DFT results

When the VSnO4(100) surface in I4_1md, no. 109 (9.8 Å thick) is calculated with BEEF-vdW, the near-Fermi-level density of states (DOS, window half-width ≈ 0.2 eV) is 0.224 states/eV per atom, the spin polarisation in the vicinity of the Fermi level is 91.64 % and the highest spin moment of any atom is 1.565 Bohr magnetons.
When PtB in I4/mmm is calculated with r2SCAN+D3(BJ)-ATM+SOC, the E_form is -0.2 eV/atom.
When a neutral Cr-on-Tl antisite in TlCrF6 in R-3 (32-atom cell, from the pure elements) is calculated with DFT (LDA) (remark: doubtful: it includes the strain energy of another functional's geometry), the energy of formation is -2.5 eV.
We ran DFT-r2SCAN on the (010) surface of SrCaHgP2 in Cmc21 (8.3 Å film) and found that its surface energy is 0.8 J m⁻².